| Crystal | Case | Theory | Remark | Result |
|---|---|---|---|---|
| the aqueous cleavage of the Si-Si bond of SiH(SiH3)2-SiH3 (a cluster model of silicon) by H2F3⁻ | 3 further explicit waters, etchant at 1 mol/L, associative path | ωB97M-V/SMD//B3LYP-D4 | this method missed its lab check | electronic energy of the pre-reaction complex with respect to the separated reactants -21.3 kJ mol⁻¹; electronic energy change from the isolated reactants to the first TS (silicon–fluorine bond formation and 3 hydrogen transfers) 26.8 kJ mol⁻¹; electronic energy of the intermediate (IM, adduct) relative to the separated-reactant asymptote 11.9 kJ mol⁻¹; electronic energy of the second transition state relative to the separated reactants (Si-Si breaks and 2 H transfers) 61.4 kJ/mol; ΔEel(separated reactants → product complex) -105.4 kJ mol⁻¹ |
| aqueous cleavage of the Si-N bond of Si(NH2)3-NHSiH3 (a cluster model of silicon nitride) by H2O2 (keeping its O-O bond) | microsolvated by 3 extra waters, 1 mol/L etchant, associative route | ωB97M-V/SMD//B3LYP-D4 | this method missed its lab check | electronic energy of the pre-reaction complex with respect to the separated reactants -47.6 kJ mol⁻¹; Eel(TS1, Si-O formation) − Eel(separated reactants) -3.5 kJ mol⁻¹; electronic energy ΔE of the first intermediate (an adduct) with the separated reactants as zero -71.2 kJ mol⁻¹; electronic energy of the second transition state (hydrogen transfer) with respect to the isolated reactants -16.7 kJ mol⁻¹; electronic energy of the second intermediate (adduct) relative to the isolated reactants -32.4 kJ mol⁻¹; electronic energy of the third transition state (Si–N bond breaking) with respect to the separated reactants -7.7 kJ mol⁻¹ |
| the aqueous cleavage of the Si-O bond of Si(OSiH3)2(CH3)-OSiH3 (a cluster model of a low-k organosilicate) by H2F3⁻ | 3 further explicit waters, etchant at 1 mol/L, associative path | ωB97M-V/SMD//B3LYP-D4 | this method missed its lab check | electronic energy of the pre-reaction complex with respect to the separated reactants -29.0 kJ mol⁻¹; Eel(TS1, Si-F formation) − Eel(separated reactants) -15.6 kJ mol⁻¹; electronic energy of the intermediate (IM, adduct) relative to the separated-reactant asymptote -18.3 kJ mol⁻¹; electronic energy of the second transition state (Si–O bond breaking with 2 hydrogen transfers) with respect to the isolated reactants -11.9 kJ mol⁻¹; ΔEel(separated reactants → product complex) -43.6 kJ mol⁻¹ |
| the aqueous oxidation of the Ge-Si bond of GeH(SiH3)F-SiH3 (a cluster model of SiGe) by HO2⁻ | 3 further explicit waters, etchant at 1 mol/L, multistep oxidation | ωB97M-V/SMD//B3LYP-D4 | this method missed its lab check | electronic energy of the pre-reaction complex with respect to the separated reactants -38.7 kJ mol⁻¹; electronic energy ΔE of the first intermediate (an adduct) with the separated reactants as zero -43.6 kJ mol⁻¹; electronic energy of the second intermediate relative to the separated reactants (with the bond whole) -59.2 kJ/mol; electronic energy of the third transition state relative to the separated reactants (Ge-O forms, Ge-Si breaks, O-O breaks and H transfer) -35.9 kJ/mol; ΔEel(separated reactants → product complex) -532.9 kJ mol⁻¹ |
| the aqueous cleavage of the Ge-O bond of Ge(OH)3-OSiH3 (a cluster model of SiGe's oxide) by NH2OH (by its O) | 3 further explicit waters, etchant at 1 mol/L, associative path | ωB97M-V/SMD//B3LYP-D4 | this method missed its lab check | electronic energy of the pre-reaction complex with respect to the separated reactants -45.3 kJ mol⁻¹; Eel(TS1, Ge-O formation) − Eel(separated reactants) -30.0 kJ mol⁻¹; electronic energy of the intermediate (IM, adduct) relative to the separated-reactant asymptote -64.4 kJ mol⁻¹; electronic energy ΔEel of the second TS (H transfer with rupture of the Ge–O bond) referenced to the infinitely separated reactants 0.3 kJ mol⁻¹; ΔEel(separated reactants → product complex) -47.2 kJ mol⁻¹ |
| wet-etch step in which aqueous Cl⁻ breaks the Ga-N bond of the GaN cluster model Ga(OH)2(H2O)-NHGa(OH)2(H2O) | 3 additional explicit water molecules, 1 M etchant, pathway in which the metal first binds the incoming group | ωB97M-V/SMD//B3LYP-D4 | this method missed its lab check; includes the metal's uptake of water; the metal may hold too few waters; forms with a further bridge, which can be much lower, were left out | electronic energy of the pre-reaction complex with respect to the separated reactants -68.0 kJ mol⁻¹; electronic energy of TS1 (Ga–Cl bond formation and H transfer) relative to the separated reactants -59.0 kJ mol⁻¹; ΔE_elec (separated reactants → INT, bond intact, new metal-bound group other than H2O) -84.1 kJ mol⁻¹; Eel(TS2, Ga–N cleavage) − Eel(separated reactants) -24.1 kJ mol⁻¹; ΔEel(separated reactants → product complex) -89.1 kJ mol⁻¹ |
| aqueous cleavage of the Si-C bond of Si(OH)3-C≡CH (a cluster model of a low-k film, as made or after a plasma) by F⁻ | microsolvated by 3 extra waters, 1 mol/L etchant, associative route | ωB97M-V/SMD//B3LYP-D4 | this method missed its lab check | electronic energy of the pre-reaction complex with respect to the separated reactants -64.7 kJ mol⁻¹; Eel(TS1, Si-F formation) − Eel(separated reactants) -49.8 kJ mol⁻¹; electronic energy ΔE of the first intermediate (an adduct) with the separated reactants as zero -67.0 kJ mol⁻¹; Eel(TS2, Si–C cleavage) − Eel(separated reactants) -25.9 kJ mol⁻¹; electronic energy of the second intermediate (bond cleaved, new group on the central atom) relative to the separated reactants -41.1 kJ mol⁻¹; ΔE_elec of the third TS (2 H transfers) relative to the isolated reactants -27.3 kJ mol⁻¹ |
| aqueous-phase scission of the Si-C linkage by HF2⁻ in the SiF3-CH3 cluster representing an organosilicate low-κ dielectric | microsolvated by 3 extra waters, 1 mol/L etchant, associative route | ωB97M-V/SMD//B3LYP-D4 | this method missed its lab check | electronic energy of the pre-reaction complex with respect to the separated reactants -19.2 kJ mol⁻¹; Eel(TS1, Si-F formation) − Eel(separated reactants) -25.3 kJ mol⁻¹; electronic energy ΔE of the first intermediate (an adduct) with the separated reactants as zero -56.9 kJ mol⁻¹; electronic energy of the second transition state relative to the separated reactants (Si-F forms and H transfer) -31.3 kJ/mol; electronic energy of the second intermediate (adduct) relative to the isolated reactants -43.9 kJ mol⁻¹; electronic energy of the third transition state relative to the separated reactants (Si-C breaks and 2 H transfers) 45.4 kJ/mol |
| the aqueous cleavage of the Si-H bond of Si(OSiH3)2(SiH3)-H (a cluster model of silicon's native oxide) by water | 3 further explicit waters, in pure water, associative path | ωB97M-V/SMD//B3LYP-D4 | this method missed its lab check | electronic energy of the pre-reaction complex with respect to the separated reactants -23.0 kJ mol⁻¹; electronic energy change from the isolated reactants to the first TS (silicon–oxygen bond formation and 2 hydrogen transfers) 31.8 kJ mol⁻¹; electronic energy of the intermediate (IM, adduct) relative to the separated-reactant asymptote 19.4 kJ mol⁻¹; electronic energy of the second transition state relative to the separated reactants (Si-H breaks and 2 H transfers) 44.6 kJ/mol; ΔEel(separated reactants → product complex) -103.4 kJ mol⁻¹ |
| the aqueous cleavage of the Si-N bond of Si(NH2)3-N(CH3)SiH3 (a cluster model of SiCN) by H3PO4 | 3 further explicit waters, etchant at 1 mol/L, associative path | ωB97M-V/SMD//B3LYP-D4 | this method missed its lab check | electronic energy of the pre-reaction complex with respect to the separated reactants -86.7 kJ mol⁻¹; electronic energy of TS1 (Si–O bond formation and H transfer) relative to the separated reactants -62.8 kJ mol⁻¹; electronic energy ΔE of the first intermediate (an adduct) with the separated reactants as zero -157.8 kJ mol⁻¹; electronic energy of TS2 (2 H transfers) relative to the separated reactants -98.0 kJ mol⁻¹; electronic energy of the second intermediate (adduct) relative to the isolated reactants -135.1 kJ mol⁻¹; ΔE_elec of the third TS (2 H transfers) relative to the isolated reactants -106.9 kJ mol⁻¹ |
| oxidative attack of HO2⁻ on the Si–Si bond of the Si(OH)F2–SiH3 cluster model of Si in water | multistep oxidation in 1 M etchant with 3 extra explicit solvent waters | ωB97M-V/SMD//B3LYP-D4 | this method missed its lab check | electronic energy of the pre-reaction complex with respect to the separated reactants -89.8 kJ mol⁻¹; electronic energy change from the isolated reactants to the first TS (silicon–oxygen bond formation and 2 hydrogen transfers) -44.6 kJ mol⁻¹; electronic energy of the intermediate (IM, adduct) relative to the separated-reactant asymptote -109.9 kJ mol⁻¹; electronic energy of the second transition state relative to the separated reactants (Si-O forms, Si-Si breaks, O-O breaks and H transfer) -72.4 kJ/mol; ΔEel(separated reactants → product complex) -669.4 kJ mol⁻¹ |
| the aqueous cleavage of the Si-O bond of Si(OH)3-OSiH3 (a cluster model of SiO2) by water (helped by H3PO4) | 3 further explicit waters, etchant at 1 mol/L, associative path | ωB97M-V/SMD//B3LYP-D4 | this method missed its lab check | electronic energy of the pre-reaction complex with respect to the separated reactants -46.4 kJ mol⁻¹; Eel(TS1, Si-O formation) − Eel(separated reactants) -11.5 kJ mol⁻¹; electronic energy ΔE of the first intermediate (an adduct) with the separated reactants as zero -14.5 kJ mol⁻¹; electronic energy of the second transition state (hydrogen transfer) with respect to the isolated reactants 3.6 kJ mol⁻¹; electronic energy of the second intermediate (adduct) relative to the isolated reactants 0.7 kJ mol⁻¹; electronic energy of the third saddle point (H transfer) relative to the separated-reactant limit 8.9 kJ mol⁻¹ |
| Si–C acid hydrolysis by H3O⁺(aq) in SiC or SiCO modeled as a SiF3-CH2SiH3 cluster | microsolvated by 3 extra waters, 1 mol/L etchant, associative route | ωB97M-V/SMD//B3LYP-D4 | this method missed its lab check; probably too high, as the hydronium must stay beside the bond | electronic energy of the pre-reaction complex with respect to the separated reactants -19.3 kJ mol⁻¹; electronic energy of the intermediate (IM, adduct) relative to the separated-reactant asymptote -11.5 kJ mol⁻¹; electronic energy of the second transition state relative to the separated reactants (Si-O forms, Si-C breaks and 3 H transfers) 114.2 kJ/mol; ΔEel(separated reactants → product complex) -83.7 kJ mol⁻¹ |
| the aqueous cleavage of the Ge-Ge bond of GeH2(OH)-GeH3 (a cluster model of germanium) by water | 3 further explicit waters, in pure water, direct path with no adduct | ωB97M-V/SMD//B3LYP-D4 | this method missed its lab check | electronic energy of the pre-reaction complex with respect to the separated reactants -28.9 kJ mol⁻¹; electronic energy of the first transition state relative to the separated reactants (Ge-O forms, Ge-Ge breaks and H transfer) 108.5 kJ/mol; ΔE_elec(separated reactants → IM, bond cleaved, new group on the centre) 86.8 kJ mol⁻¹; electronic energy of the second transition state (hydrogen transfer) with respect to the isolated reactants 94.1 kJ mol⁻¹; ΔEel(separated reactants → product complex) -26.5 kJ mol⁻¹ |
| aqueous-phase attack of the H2PO4⁻ ion that cleaves the Si–N bond of Si(NH2)3-N(SiH3)2 (a cluster representing silicon nitride) | microsolvated by 3 extra waters, 1 mol/L etchant, associative route | ωB97M-V/SMD//B3LYP-D4 | this method missed its lab check | electronic energy of the pre-reaction complex with respect to the separated reactants -47.7 kJ mol⁻¹; Eel(TS1, Si-O formation) − Eel(separated reactants) -38.2 kJ mol⁻¹; electronic energy ΔE of the first intermediate (an adduct) with the separated reactants as zero -91.9 kJ mol⁻¹; electronic energy of the second transition state (hydrogen transfer) with respect to the isolated reactants -39.4 kJ mol⁻¹; electronic energy of the second intermediate (adduct) relative to the isolated reactants -60.0 kJ mol⁻¹; electronic energy of the third transition state (Si–N bond breaking) with respect to the separated reactants -51.2 kJ mol⁻¹ |
| HF-induced splitting of InCl2(H2O)-NH2 (InN model cluster) at its In–N bond under aqueous conditions | 3 additional explicit water molecules, 1 M etchant, pathway in which the metal first binds the incoming group | ωB97M-V/SMD//B3LYP-D4 | this method missed its lab check; includes the metal's uptake of water; the metal may hold too few waters | electronic energy of the pre-reaction complex with respect to the separated reactants -104.1 kJ mol⁻¹; Eel(TS1, In-F formation) − Eel(separated reactants) -68.3 kJ mol⁻¹; ΔE_elec (separated reactants → INT, bond intact, new metal-bound group other than H2O) -110.5 kJ mol⁻¹; Eel(TS2, In–N cleavage) − Eel(separated reactants) -47.0 kJ mol⁻¹; ΔEel(separated reactants → product complex) -79.2 kJ mol⁻¹ |
| SiF3–OSi(OSiH3)3 + H2O (aqueous Si–O cleavage, SiO2 cluster model) | pure water, 3 explicit water molecules added, via the associative pathway | ωB97M-V/SMD//B3LYP-D4 | this method missed its lab check | electronic energy of the pre-reaction complex with respect to the separated reactants -36.9 kJ mol⁻¹; Eel(TS1, Si-O formation) − Eel(separated reactants) -34.3 kJ mol⁻¹; electronic energy ΔE of the first intermediate (an adduct) with the separated reactants as zero -64.8 kJ mol⁻¹; electronic energy of the second transition state (hydrogen transfer) with respect to the isolated reactants -50.4 kJ mol⁻¹; electronic energy of the second intermediate (adduct) relative to the isolated reactants -75.9 kJ mol⁻¹; electronic energy of the third saddle point (H transfer) relative to the separated-reactant limit -40.2 kJ mol⁻¹ |
| the aqueous oxidation of the Si-Si bond of SiF3-Si(SiH3)3 (a cluster model of silicon) by peracetic acid | 3 further explicit waters, etchant at 1 mol/L, multistep oxidation | ωB97M-V/SMD//B3LYP-D4 | this method missed its lab check | electronic energy of the pre-reaction complex with respect to the separated reactants -34.5 kJ mol⁻¹; electronic energy of TS1 (Si–O bond formation and H transfer) relative to the separated reactants -21.4 kJ mol⁻¹; electronic energy of the intermediate (IM, adduct) relative to the separated-reactant asymptote -43.9 kJ mol⁻¹; electronic energy of the second transition state relative to the separated reactants (Si-O forms, Si-Si breaks, O-O breaks and H transfer) -15.7 kJ/mol; ΔEel(separated reactants → product complex) -566.8 kJ mol⁻¹ |
| the aqueous cleavage of the In-O bond of In(OH)2(H2O)-OIn(OH)2(H2O) (a cluster model of In2O3) by H2PO4⁻ | 3 further explicit waters, etchant at 1 mol/L, a path on which the metal first binds the new group | ωB97M-V/SMD//B3LYP-D4 | this method missed its lab check; includes the metal's uptake of water; the metal may hold too few waters; forms with a further bridge, which can be much lower, were left out | electronic energy of the pre-reaction complex with respect to the separated reactants -113.5 kJ mol⁻¹; Eel(TS1, In-O formation) − Eel(separated reactants) -105.5 kJ mol⁻¹; electronic energy of the first intermediate (bond intact, new non-water ligand on the metal) relative to the separated reactants -164.1 kJ mol⁻¹; electronic energy of the second transition state relative to the separated reactants (In-O forms and H transfer) -149.3 kJ/mol; electronic energy of the second intermediate (bond intact, new non-water ligand on the metal) relative to separated reactants -158.8 kJ mol⁻¹; electronic energy of the third transition state (In–O bond breaking) with respect to the separated reactants -119.6 kJ mol⁻¹ |
| Si–Si backbond rupture by HF in an aqueous medium at a Si(100) site modeled as SiH2-Si on an edge of a Si10 cage with H termination | 3 additional explicit water molecules, 1 M etchant, direct pathway without adduct formation | ωB97M-V/SMD//B3LYP-D4 | this method missed its lab check | electronic energy of the pre-reaction complex with respect to the separated reactants -20.4 kJ mol⁻¹; electronic energy of the transition state relative to the separated reactants (Si-F forms, Si-Si breaks and 3 H transfers) 65.5 kJ/mol; ΔEel(separated reactants → product complex) -76.7 kJ mol⁻¹ |
| aqueous cleavage of the Si-Cl bond of Si(OSiH3)3-Cl (a cluster model of SiO2 with leftover Cl) by F⁻ | microsolvated by 3 extra waters, 1 mol/L etchant, associative route | ωB97M-V/SMD//B3LYP-D4 | this method missed its lab check | electronic energy of the pre-reaction complex with respect to the separated reactants -29.8 kJ mol⁻¹; Eel(TS1, Si-F formation) − Eel(separated reactants) -50.8 kJ mol⁻¹; electronic energy of the intermediate (IM, adduct) relative to the separated-reactant asymptote -85.6 kJ mol⁻¹; Eel(TS2, Si–Cl cleavage) − Eel(separated reactants) -71.9 kJ mol⁻¹; ΔEel(separated reactants → product complex) -130.4 kJ mol⁻¹ |
| Si(OH)3–OSi(OH)F2 + H2O (aqueous Si–O cleavage, SiO2 cluster model) | pure water, 3 explicit water molecules added, via the associative pathway | ωB97M-V/SMD//B3LYP-D4 | this method missed its lab check | electronic energy of the pre-reaction complex with respect to the separated reactants -58.2 kJ mol⁻¹; electronic energy change from the isolated reactants to the first TS (silicon–oxygen bond formation and 2 hydrogen transfers) 2.4 kJ mol⁻¹; electronic energy of the intermediate (IM, adduct) relative to the separated-reactant asymptote -6.9 kJ mol⁻¹; electronic energy ΔEel of the second TS (H transfer with rupture of the Si–O bond) referenced to the infinitely separated reactants 11.2 kJ mol⁻¹; ΔEel(separated reactants → product complex) -44.4 kJ mol⁻¹ |
| Ge-Ge cleavage by OH⁻(aq) in SiGe modeled as the GeH(GeH3)(SiH3)-GeH3 cluster | 3 additional explicit water molecules, 1 M etchant, direct pathway without adduct formation | ωB97M-V/SMD//B3LYP-D4 | this method missed its lab check | electronic energy of the pre-reaction complex with respect to the separated reactants -24.8 kJ mol⁻¹; electronic energy of the first transition state relative to the separated reactants (Ge-O forms, Ge-Ge breaks and H transfer) 30.2 kJ/mol; ΔE_elec(separated reactants → IM, bond cleaved, new group on the centre) 25.5 kJ mol⁻¹; electronic energy of the second transition state (hydrogen transfer) with respect to the isolated reactants 67.4 kJ mol⁻¹; ΔEel(separated reactants → product complex) -3.3 kJ mol⁻¹ |
| hydrolysis of the Ge–Ge bond in the SiGe cluster model GeH(SiH3)2-GeH3 in aqueous solution | direct mechanism in pure water, no adduct, 3 extra explicit H2O | ωB97M-V/SMD//B3LYP-D4 | this method missed its lab check | electronic energy of the pre-reaction complex with respect to the separated reactants -23.6 kJ mol⁻¹; electronic energy of the first transition state relative to the separated reactants (Ge-O forms and Ge-Ge breaks) 144.0 kJ/mol; ΔE_elec(separated reactants → IM, bond cleaved, new group on the centre) 128.6 kJ mol⁻¹; electronic energy of the second transition state (hydrogen transfer) with respect to the isolated reactants 134.2 kJ mol⁻¹; ΔEel(separated reactants → product complex) 11.5 kJ mol⁻¹ |